{"compound": "CoAl", "space_group": "Pm-3m, no. 221", "system": "(111) face, 16.3 Å thick slab with Al- and Co-terminated faces, cleaved between planes 0.81 Å apart, relaxed in a (1×1) surface cell", "method": "DFT (r2SCAN)", "work function (on the side cut with Co outermost) [eV]": 4.41}
{"compound": "Cu", "space_group": "Fm-3m, no. 225", "system": "brittle cleavage along a (111) sheet of Ag solutes occupying Cu lattice sites, Ag coverage 9.04 atoms nm⁻² or 1 per 2 primitive 1×1 cells, no net cell charge, cleavage through a 2.06 Å interlayer gap, Ag on the relaxed free surface after separation", "method": "DFT (r2SCAN)", "work function (of the face with Ag) [eV]": 4.76}
{"compound": "TiN", "space_group": "Fm-3m, no. 225", "system": "brittle cleavage along a (100) sheet of Ir solutes occupying Ti lattice sites, 2.79 Ir/nm² (1 per 4 in-plane primitive cells), charge-neutral cell, cleavage between planes 2.12 Å apart, Ti and N outermost on both faces, Ir on the relaxed post-cleavage surface", "method": "DFT (r2SCAN)", "remark": "may depend on the slab's thickness", "work function (of the face with Ir) [eV]": 3.80}
{"compound": "Al3Pb surface alloy on Al(111), confined to the top layer", "method": "RPBE", "remark": "the added element's arrangement is assumed", "work function [eV]": 3.54}